Simulation summary

* wurtzite ZnO, Zn vacancy defect adjacent to a N-on-O substitution (Vac_Zn–N_O), net spin 2 μB at charge +1 and 1 μB at charge 0, in a metastable form at charge +1: DD-r2SCAN (remark: one charge is never the lowest (negative U); such values missed their lab check) E_rel (q = +1, from the q = 0 geometry) 1.38 eV, Huang–Rhys factor in charge state +1, starting from the geometry of charge state 0 43, energy of the effective phonon mode at charge +1, 1D configuration coordinate for the +1/0 transition 29 meV, energy of the effective phonon mode at charge 0, 1D configuration coordinate for the +1/0 transition 34 meV, free-to-bound emission linewidth at 0 K (hole capture in charge state 0) 0.49 eV
* ZrHfO4 (Pc, #7), interstitial H adjacent to a Ta-on-Hf substitution (H_i–Ta_Hf), net spin 1 μB at charge -1 and 0 μB at charge -2, in a metastable form at charge -1: r²SCAN (remark: such values missed their lab check) E_rel (q = -1, from the q = -2 geometry) 1.08 eV, Huang–Rhys factor in charge state -1, starting from the geometry of charge state -2 45, energy of the effective phonon mode at charge -1, 1D configuration coordinate for the -1/-2 transition 19 meV, E_rel (q = -2, from the q = -1 geometry) 0.96 eV, Huang–Rhys factor in charge state -2, starting from the geometry of charge state -1 34, energy of the effective phonon mode at charge -2, 1D configuration coordinate for the -1/-2 transition 22 meV
* monoclinic Ga2O3, interstitial H adjacent to a N-on-O substitution (H_i–N_O), on the O site with 3 Ga neighbours at a mean 1.87 Å, net spin 1 μB at charge +1 and 0 μB at charge 0, in a metastable form at charge +1: HSE (remark: one charge is never the lowest (negative U); from an extrapolated curve; such values missed their lab check) E_rel (q = +1, from the q = 0 geometry) 0.90 eV, Huang–Rhys factor in charge state +1, starting from the geometry of charge state 0 26
* C (Fd-3m, #227), interstitial H adjacent to Si on a lattice site (H_i–Si_C), net spin 1 μB at charge 0 and 0 μB at charge -1, in a metastable form at charge 0: HISS (remark: the pair isn't bound at some charges; such values missed their lab check) E_rel (q = 0, from the q = -1 geometry) 0.45 eV, Huang–Rhys factor in charge state 0, starting from the geometry of charge state -1 5.6, energy of the effective phonon mode at charge 0, 1D configuration coordinate for the 0/-1 transition 81 meV, E_rel (q = -1, from the q = 0 geometry) 0.45 eV, Huang–Rhys factor in charge state -1, starting from the geometry of charge state 0 4.9, energy of the effective phonon mode at charge -1, 1D configuration coordinate for the 0/-1 transition 90 meV
* α-Al2O3, W-on-Al substitution (W_Al), net spin 3 μB at charge 0 and 2 μB at charge -1: r²SCAN (remark: a lower state was found; such values missed their lab check) E_rel (q = 0, from the q = -1 geometry) 1.51 eV, Huang–Rhys factor in charge state 0, starting from the geometry of charge state -1 32, energy of the effective phonon mode at charge 0, 1D configuration coordinate for the 0/-1 transition 39 meV, E_rel (q = -1, from the q = 0 geometry) 1.19 eV, Huang–Rhys factor in charge state -1, starting from the geometry of charge state 0 26, energy of the effective phonon mode at charge -1, 1D configuration coordinate for the 0/-1 transition 36 meV
* α-GaN, N vacancy defect adjacent to a Fe-on-Ga substitution (Vac_N–Fe_Ga), net spin 5 μB at charge +3 and 4 μB at charge +2, in a metastable form at charge +3: DD-r2SCAN (remark: such values missed their lab check) E_rel (q = +3, from the q = +2 geometry) 0.45 eV, Huang–Rhys factor in charge state +3, starting from the geometry of charge state +2 14, energy of the effective phonon mode at charge +3, 1D configuration coordinate for the +3/+2 transition 25 meV, E_rel (q = +2, from the q = +3 geometry) 0.44 eV, Huang–Rhys factor in charge state +2, starting from the geometry of charge state +3 14, energy of the effective phonon mode at charge +2, 1D configuration coordinate for the +3/+2 transition 25 meV
* beta-Si3N4 (P63/m), Ge on Si's site next to P on Si's site, net spin 0 μB at charge -1 and 1 μB at charge -2, in a metastable form at charge -2: HSE (remark: it has rearranged away from the named sites; one charge is never the lowest (negative U); such values missed their lab check) E_rel (q = -1, from the q = -2 geometry) 1.52 eV, Huang–Rhys factor in charge state -1, starting from the geometry of charge state -2 35, energy of the effective phonon mode at charge -1, 1D configuration coordinate for the -1/-2 transition 39 meV, energy of the effective phonon mode at charge -2, 1D configuration coordinate for the -1/-2 transition 38 meV, free-to-bound emission linewidth at 0 K (hole capture in charge state -2) 0.65 eV
* diamond cubic Si, interstitial N adjacent to Bi on a lattice site (N_i–Bi_Si), net spin 0 μB at charge +2 and 1 μB at charge +1: HSE (remark: such values missed their lab check) E_rel (q = +2, from the q = +1 geometry) 0.18 eV, Huang–Rhys factor in charge state +2, starting from the geometry of charge state +1 9.3, energy of the effective phonon mode at charge +2, 1D configuration coordinate for the +2/+1 transition 20 meV, E_rel (q = +1, from the q = +2 geometry) 0.12 eV, Huang–Rhys factor in charge state +1, starting from the geometry of charge state +2 6.1, energy of the effective phonon mode at charge +1, 1D configuration coordinate for the +2/+1 transition 20 meV
* Si2N2O (Cmc2_1, #36), F-on-O substitution (F_O), net spin 1 μB at charge 0 and 0 μB at charge -1, in a metastable form at charge 0: HSE (remark: one charge is never the lowest (negative U); it has rearranged away from the named sites; such values missed their lab check) E_rel (q = 0, from the q = -1 geometry) 2.05 eV, E_rel (q = -1, from the q = 0 geometry) 3.22 eV
* baddeleyite (ZrO2), Tc-on-Zr substitution (Tc_Zr), net spin 0 μB at charge +3 and 1 μB at charge +2: HSE (remark: such values missed their lab check) E_rel (q = +3, from the q = +2 geometry) 0.84 eV, Huang–Rhys factor in charge state +3, starting from the geometry of charge state +2 18, energy of the effective phonon mode at charge +3, 1D configuration coordinate for the +3/+2 transition 37 meV, E_rel (q = +2, from the q = +3 geometry) 0.94 eV, Huang–Rhys factor in charge state +2, starting from the geometry of charge state +3 21, energy of the effective phonon mode at charge +2, 1D configuration coordinate for the +3/+2 transition 37 meV
* monoclinic HfO2 (P21/c), vacancy of Hf next to interstitial H, net spin 1 μB at charge 0 and 0 μB at charge -1: HISS (remark: such values missed their lab check) E_rel (q = 0, from the q = -1 geometry) 1.66 eV, Huang–Rhys factor in charge state 0, starting from the geometry of charge state -1 47, energy of the effective phonon mode at charge 0, 1D configuration coordinate for the 0/-1 transition 32 meV, E_rel (q = -1, from the q = 0 geometry) 1.71 eV, Huang–Rhys factor in charge state -1, starting from the geometry of charge state 0 48, energy of the effective phonon mode at charge -1, 1D configuration coordinate for the 0/-1 transition 32 meV
* zinc-blende InP (F-43m), Ge on P's site, net spin 1 μB at charge 0 and 0 μB at charge -1: HSE (remark: from an extrapolated curve; such values missed their lab check) E_rel (q = 0, from the q = -1 geometry) 0.14 eV, Huang–Rhys factor in charge state 0, starting from the geometry of charge state -1 9.2
* rutile SnO2 (P42/mnm), Ti on Sn's site, net spin 1 μB at charge +1 and 0 μB at charge 0: HSE (remark: from an extrapolated curve; such values missed their lab check) E_rel (q = +1, from the q = 0 geometry) 1.10 eV, Huang–Rhys factor in charge state +1, starting from the geometry of charge state 0 32
* alpha-quartz SiO2, Zr-on-Si substitution adjacent to a S-on-O substitution (Zr_Si–S_O), net spin 1 μB at charge +1 and 0 μB at charge 0: DD-r2SCAN (remark: it has rearranged away from the named sites; such values missed their lab check) E_rel (q = +1, from the q = 0 geometry) 1.68 eV, E_rel (q = 0, from the q = +1 geometry) 1.58 eV
* rhombohedral AlLaO3 (R-3c, #167), La vacancy defect (Vac_La), net spin 3 μB at charge 0 and 2 μB at charge -1: HSE (remark: the spin is unsure; from an extrapolated curve; such values missed their lab check) E_rel (q = 0, from the q = -1 geometry) 1.01 eV, Huang–Rhys factor in charge state 0, starting from the geometry of charge state -1 31
* bixbyite In2O3 (Ia-3, #206), Mg-on-In substitution (Mg_In), on the In site with 6 O neighbours at a mean 2.19 Å, net spin 2 μB at charge +1 and 1 μB at charge 0: HISS (remark: the same atoms are lower as another defect; such values missed their lab check) E_rel (q = 0, from the q = +1 geometry) 1.50 eV
* 4H-SiC, interstitial H adjacent to antisite Si on the C sublattice (H_i–Si_C), on the quasi-cubic site of C, net spin 1 μB at charge 0 and 0 μB at charge -1, in a metastable form at charge 0: DD-r2SCAN (remark: one charge is never the lowest (negative U); such values missed their lab check) E_rel (q = 0, from the q = -1 geometry) 0.32 eV, Huang–Rhys factor in charge state 0, starting from the geometry of charge state -1 4.9, energy of the effective phonon mode at charge 0, 1D configuration coordinate for the 0/-1 transition 55 meV, E_rel (q = -1, from the q = 0 geometry) 0.36 eV, Huang–Rhys factor in charge state -1, starting from the geometry of charge state 0 5.2, energy of the effective phonon mode at charge -1, 1D configuration coordinate for the 0/-1 transition 60 meV
* zinc-blende ZnSe, Fe-on-Zn substitution (Fe_Zn), net spin 5 μB at charge +1 and 4 μB at charge 0: DD-r2SCAN (remark: such values missed their lab check) E_rel (q = +1, from the q = 0 geometry) 0.26 eV, Huang–Rhys factor in charge state +1, starting from the geometry of charge state 0 11, energy of the effective phonon mode at charge +1, 1D configuration coordinate for the +1/0 transition 22 meV, E_rel (q = 0, from the q = +1 geometry) 0.27 eV, Huang–Rhys factor in charge state 0, starting from the geometry of charge state +1 11, energy of the effective phonon mode at charge 0, 1D configuration coordinate for the +1/0 transition 23 meV
* 3C-GaP, vanadium-on-Ga substitution, net spin 2 μB at charge 0 and 3 μB at charge -1: HSE (remark: such values missed their lab check) E_rel (q = 0, from the q = -1 geometry) 0.20 eV, Huang–Rhys factor in charge state 0, starting from the geometry of charge state -1 9.8, energy of the effective phonon mode at charge 0, 1D configuration coordinate for the 0/-1 transition 19 meV, E_rel (q = -1, from the q = 0 geometry) 0.18 eV, Huang–Rhys factor in charge state -1, starting from the geometry of charge state 0 9.3, energy of the effective phonon mode at charge -1, 1D configuration coordinate for the 0/-1 transition 18 meV
* anatase TiO2 (I4_1/amd, #141), Y-on-Ti substitution (Y_Ti), net spin 1 μB at charge 0 and 0 μB at charge -1: DD-r2SCAN (remark: the same atoms are lower as another defect; from an extrapolated curve; such values missed their lab check) E_rel (q = 0, from the q = -1 geometry) 1.38 eV, Huang–Rhys factor in charge state 0, starting from the geometry of charge state -1 34
* zinc-blende ZnTe, Co-on-Zn substitution (Co_Zn), net spin 3 μB at charge 0 and 2 μB at charge -1: DD-r2SCAN (remark: such values missed their lab check) E_rel (q = 0, from the q = -1 geometry) 0.16 eV, Huang–Rhys factor in charge state 0, starting from the geometry of charge state -1 12, energy of the effective phonon mode at charge 0, 1D configuration coordinate for the 0/-1 transition 12 meV, E_rel (q = -1, from the q = 0 geometry) 0.16 eV, Huang–Rhys factor in charge state -1, starting from the geometry of charge state 0 12, energy of the effective phonon mode at charge -1, 1D configuration coordinate for the 0/-1 transition 12 meV
* tetragonal GeO2, Tc-on-Ge substitution (Tc_Ge), net spin 1 μB at charge +2 and 2 μB at charge +1: HISS (remark: such values missed their lab check) E_rel (q = +2, from the q = +1 geometry) 0.89 eV, Huang–Rhys factor in charge state +2, starting from the geometry of charge state +1 12, energy of the effective phonon mode at charge +2, 1D configuration coordinate for the +2/+1 transition 65 meV, E_rel (q = +1, from the q = +2 geometry) 0.89 eV, Huang–Rhys factor in charge state +1, starting from the geometry of charge state +2 12, energy of the effective phonon mode at charge +1, 1D configuration coordinate for the +2/+1 transition 66 meV
* CaF2 (Fm-3m, #225), O-on-F substitution (O_F), net spin 1 μB at charge +2 and 0 μB at charge +1: r²SCAN (remark: one charge would lose its carrier to a band; from an extrapolated curve; such values missed their lab check) E_rel (q = +2, from the q = +1 geometry) 2.04 eV, Huang–Rhys factor in charge state +2, starting from the geometry of charge state +1 64